Computed values

- monoclinic IrBiSb(100) surface (P21/c), slab thickness = 18.3 Å: HSE06 hybrid DFT (remark: doubtful) vacuum work function 4.6 eV